First-principles data

Formula & Symmetry & Theory & Result \\
\hline
Ca4As2BrI & R-3m & PBEsol & volume 29 Å3/atom \\
francium copper silver antimonide (Fr₃CuAg₂Sb₂) & C2/m & r2SCAN & formation enthalpy -0.3 eV/atom \\